DFT results

IrNi2InB [P4/mmm] by HSEsol (remark: without LO-TO splitting) => highest zone-center phonon frequency 724 cm⁻¹
GaAl4As4P [I-4m2] by PBEsol (remark: without LO-TO splitting) => highest zone-center phonon frequency 426 cm⁻¹
LaSc₂AlN₄ [Pmmm] by SevenNet-0 (machine-learned potential) (remark: without LO-TO splitting) => highest zone-center phonon frequency 651 cm⁻¹
Ag₂AuTlTiSe₄ [P4̄2m] by HSE12 (remark: without LO-TO splitting) => highest zone-center phonon frequency 315 cm⁻¹